DFT results

PET-OMAD-S (machine-learned potential) run on Cu3Au2Sn in C2/m (remark: doubtful: the cell and its end members may not have kept one structure) finished: ΔH_mix relative to Cu5Sn (C2/m) and Au5Sn (C2/m) = -23.39 meV/atom